Simulation summary

3C-SiC (F$\bar{4}$3m), Fe at the Si position, 3C polytype, charge -1, spin 5/2, about Td symmetry, nucleus: C with 4 Si at 1.87 to 1.89 Å, 4.77 Å from the atom with the most spin, mean of 12 alike by DD-PBE0 on HSE06 geometries -> isotropic ¹³C hyperfine coupling constant 2.28 MHz, dipolar ¹³C hyperfine coupling constant T (A∥ = a$_{iso}$ + 2T) 0.45 MHz, site spin magnetisation (Voronoi-cell integration) 0.015 electrons
cubic diamond (C), divacancy (V2), charge -1, spin 1/2, about Cs symmetry, nucleus: C with 3 C at 1.49 to 1.51 Å, 3.04 Å from the atom with the most spin, mean of 2 alike by r2SCAN on HSE06 geometries (remark: may be spin-contaminated; in a test radical the isotropic part was over 25% off the all-electron value) -> isotropic ¹³C hyperfine coupling constant -234 MHz, dipolar ¹³C hyperfine coupling constant T (A∥ = a$_{iso}$ + 2T) -55.6 MHz